First-principles data

formula & case & theory & remark & result \\
\hline
Ge(100)-2×1 with both atoms of every dimer capped by a single H & reaction Ge-H* + BCl3 → Ge-Cl* + BHCl2 (ligand's swap with surface hydrogen), 1.28 nm² supercell & transition-state theory on rev-vdW-DF2//r2SCAN+rVV10 & not checked against measurements & common logarithm of the barrier-crossing frequency per free site, in s⁻¹, from the gas at 1 Torr and 100 °C -1.0; common logarithm of the barrier-crossing frequency per free site, in s⁻¹, from the gas at 1 Torr and 200 °C -0.5; common logarithm of the barrier-crossing frequency per free site, in s⁻¹, from the gas at 1 Torr and 300 °C -0.1; common logarithm of the barrier-crossing frequency per free site, in s⁻¹, from the gas at 1 Torr and 400 °C 0.2; log10[k(100 °C)/s⁻¹], starting from the adsorbed state 7.1; log10[k(200 °C)/s⁻¹], starting from the adsorbed state 8.3 \\
Si(111), with one Br on each top Si atom & etch step (*Si)3SiBr + MeOH(g) → (*Si)3Si(OCH3) + HBr(g) (MeOH replacing Br), 1.15 nm² cell & transition-state theory on RPBE//r2SCAN+rVV10 & r2SCAN+rVV10 missed its lab check on barriers & log10 of the elementary-step rate per free surface site in s⁻¹ from the gas at p = 1 Torr and T = 25 °C -59.6; log10 of the elementary-step rate per free surface site in s⁻¹ from the gas at p = 1 Torr and T = 250 °C -34.1; log10 of the elementary-step rate per free surface site in s⁻¹ from the gas at p = 1 Torr and T = 600 °C -20.4 \\
low-cristobalite SiO$_{2}$(101) carrying 4.9 single silanol (≡Si–OH) sites per nm² & etch step (*O)3Si(CH3) + OH(g) → (*O)3Si(CH2•) + H2O(g) (OH• taking H), cell area 1.63 nm² & transition-state theory on HSE06-D3(BJ)//r2SCAN+rVV10 with a CCSD(T) cluster correction & this method missed its lab check on barriers; a barrierless path may exist; semilocal DFT tends to lower or remove radicals' barriers & log10 of the elementary-step rate per free surface site in s⁻¹ from the gas at p = 1 Torr and T = 250 °C 4.9; log10 of the elementary-step rate per free surface site in s⁻¹ from the gas at p = 1 Torr and T = 600 °C 4.0; log base 10 of the per-second reaction rate constant of the adsorbed species at 25 °C 10.2; log base 10 of the per-second reaction rate constant of the adsorbed species at 250 °C 11.0; log base 10 of the per-second reaction rate constant of the adsorbed species at 600 °C 11.5 \\
fluorinated α-Al2O3(0001), with 10.2 F per nm² & ligand transfer F* + SiCl3(CH3) → Cl* + SiFCl2(CH3), which hands Cl to a top Al atom (originally bonded to 2 O and 2 F), 1.37 nm² cell & transition-state theory on RPBE//r2SCAN+rVV10 & r2SCAN+rVV10 missed its lab check on barriers; the barrier may be largely the molecule's release from another site; the starting site has a lower form & log10 of the gas-surface reaction rate per open site in s⁻¹ at 1 Torr and 150 °C, gas phase as the initial state -12.3; log10 of the gas-surface reaction rate per open site in s⁻¹ at 1 Torr and 250 °C, gas phase as the initial state -9.8; log10 of the gas-surface reaction rate per open site in s⁻¹ at 1 Torr and 350 °C, gas phase as the initial state -8.1 \\